First-principles data

formula & system & method & remark & result \\
\hline
gaseous IrO2I2 & name: diiododioxoiridium & ωB97M-V without VV10//ωB97X-D3(BJ) & - & electric dipole moment 1.79 D \\
gaseous TiI4 & - & ωB97X-D3(BJ) & - & electric dipole moment 0.00 D \\
gaseous AlHBr2 & name: dibromohydridoaluminium & ωB97M-V without VV10//ωB97X-D3(BJ) & - & electric dipole moment 0.93 D \\
gaseous TiCl(OH)3 & name: chlorotrihydroxotitanium & ωB97M-V without VV10//ωB97X-D3(BJ) & - & electric dipole moment 3.59 D \\
gaseous BBr3 & - & PBE0-D3(BJ) & - & μ 0.00 D; highest occupied molecular orbital energy -8.27 eV; theoretical HOMO-LUMO gap 6.20 eV; E$_{ZPE}$ 15.8 kJ mol⁻¹; absolute entropy at 298 K and standard pressure 324 J/(mol K) \\
gaseous SnH3(NHtBu) & name: (tert-butylamido)trihydridotin & ωB97M-V without VV10//ωB97X-D3(BJ) & - & electric dipole moment 0.78 D \\
strontium–platinum neutral-atom pair in isolation & lowest state found, a positive value means Pt is the positive end of the dipole & scalar-relativistic r2SCAN & - & dipole moment at a separation of 1.4 Å -5.60 D; dipole moment at a separation of 1.5 Å -5.67 D; dipole moment at a separation of 1.6 Å -5.71 D; dipole moment at a separation of 1.8 Å -5.92 D; dipole moment at a separation of 2 Å -6.47 D; dipole moment at a separation of 2.2 Å -7.24 D \\
krypton–iodine neutral-atom pair in isolation & lowest state found, a positive value means I is the positive end of the dipole & scalar-relativistic r2SCAN & - & dipole moment at a separation of 1.3 Å 0.01 D; dipole moment at a separation of 1.4 Å -0.09 D; dipole moment at a separation of 1.5 Å -0.07 D; dipole moment at a separation of 1.6 Å 0.04 D; dipole moment at a separation of 1.8 Å -1.34 D; dipole moment at a separation of 2 Å -2.62 D \\
gaseous MoO2(CH3O)I & - & ωB97X-D3(BJ) & - & electric dipole moment 3.54 D \\
sodium–lanthanum neutral-atom pair in isolation & lowest state found, a positive value means La is the positive end of the dipole & scalar-relativistic r2SCAN & - & dipole moment at a separation of 1.8 Å 0.68 D; dipole moment at a separation of 2 Å 0.21 D; dipole moment at a separation of 2.2 Å -0.25 D; dipole moment at a separation of 2.4 Å -0.67 D; dipole moment at a separation of 2.6 Å -0.91 D; dipole moment at a separation of 2.8 Å 0.49 D \\
gaseous Ir(C2H5)(acac)I(CO)2 & acac: acetylacetonate & ωB97X-D3(BJ) & - & electric dipole moment 5.03 D \\
gaseous HfF2Cl2 & name: dichlorodifluorohafnium & ωB97M-V without VV10//ωB97X-D3(BJ) & - & electric dipole moment 0.11 D \\
gaseous IrH2(OH)(CO)3 & - & ωB97X-D3(BJ) & - & electric dipole moment 2.28 D \\
gaseous GaEt & name: ethylgallium & ωB97M-V without VV10//ωB97X-D3(BJ) & - & electric dipole moment 0.49 D \\
gaseous RuH(CH3)CpCl(CO) & - & ωB97X-D3(BJ) & a species has a lower, rearranged form & electric dipole moment 5.90 D \\
gaseous In(C7H11N2)(Me)2 (C7H11N2 has SMILES CN(C)Cc1ccc[n-]1) & from the crystal with space group P21/c, 4 formula units per primitive cell, hypothetical packing copied from the Al analogue & rev-vdW-DF2 & - & electric dipole moment 4.64 D; average length of the In–N bonds 2.287 Å; average length of the In–C bonds 2.169 Å \\
gaseous TaCl5(py) & name: pentachloro(pyridine)tantalum & ωB97M-V without VV10//ωB97X-D3(BJ) & - & electric dipole moment 6.83 D \\
argon–indium neutral-atom pair in isolation & lowest state found, a positive value means In is the positive end of the dipole & scalar-relativistic r2SCAN & - & dipole moment at a separation of 1.2 Å -3.93 D; dipole moment at a separation of 1.3 Å -4.49 D; dipole moment at a separation of 1.4 Å -4.82 D; dipole moment at a separation of 1.5 Å -4.95 D; dipole moment at a separation of 1.6 Å -4.93 D; dipole moment at a separation of 1.8 Å -4.53 D \\
manganese–technetium neutral-atom pair in isolation & lowest state found, a positive value means Tc is the positive end of the dipole & scalar-relativistic r2SCAN & - & dipole moment at a separation of 1.2 Å -0.16 D; dipole moment at a separation of 1.3 Å -0.02 D; dipole moment at a separation of 1.4 Å 0.11 D; dipole moment at a separation of 1.5 Å 0.27 D; dipole moment at a separation of 1.6 Å 0.36 D; dipole moment at a separation of 1.8 Å 0.62 D \\
neon–indium neutral-atom pair in isolation & lowest state found, a positive value means In is the positive end of the dipole & scalar-relativistic r2SCAN & - & dipole moment at a separation of 3 Å -0.28 D \\
gaseous SnI4 & - & PBE0-D3(BJ) & - & molecular dipole moment 0.01 D; highest occupied molecular orbital (HOMO) energy -7.94 eV; theoretical HOMO–LUMO gap 4.33 eV; vibrational zero-point energy 6.5 kJ mol⁻¹; S°_298 424 J/(mol K); harmonic frequency of the strongest IR band 222 cm^-1 \\
gaseous MoO2(NEtMe)2 & - & PBE0-D3(BJ) & - & molecular dipole moment 4.78 D; highest occupied molecular orbital (HOMO) energy -6.47 eV; theoretical HOMO–LUMO gap 5.05 eV; vibrational zero-point energy 597.5 kJ mol⁻¹; S°_298 523 J/(mol K); harmonic frequency of the strongest IR band 3003 cm^-1 \\
antimony–hafnium neutral-atom pair in isolation & lowest state found, a positive value means Hf is the positive end of the dipole & scalar-relativistic r2SCAN & - & dipole moment at a separation of 0.4 Å 2.41 D; dipole moment at a separation of 0.45 Å 2.68 D; dipole moment at a separation of 0.5 Å 5.13 D; dipole moment at a separation of 0.6 Å 5.70 D; dipole moment at a separation of 0.7 Å 4.74 D; dipole moment at a separation of 0.8 Å 4.00 D \\
an isolated pair of neutral Zn and Re atoms & lowest electronic state found, positive if the Re end is positive & scalar-relativistic r2SCAN & - & dipole moment at a separation of 2.4 Å 0.54 D; dipole moment at a separation of 2.6 Å -0.98 D \\